First-principles data

1. PuK2Cl4F2 (P-1, no. 2): r2SCAN+U site moments (Pu) 3.47 μB
2. AgI2Cl4 (Imm2): r2SCAN+rVV10 site moments (Ag) 0.10 μB
3. Sr3Co2CmO8 (Cm, no. 8): r2SCAN+U site moments (Cm) 6.41 μB
4. V4FeMnO12 (C2, no. 5): r2SCAN+U site moments (Mn) 4.10 μB, site moments (Fe) 3.44 μB
5. Y5BTe2 (Pbam, no. 55): r2SCAN+rVV10 site moments (B) -0.04 μB
6. MnK6F12 (R-3, no. 148): r2SCAN+U site moments (Mn) 2.52 μB
7. GaNi5Fe6 (Immm, no. 71): r²SCAN site moments (Ga) -0.10 μB
8. CsLi2CeBr6 (R-3): r2SCAN+U site moments (Ce) 1.01 μB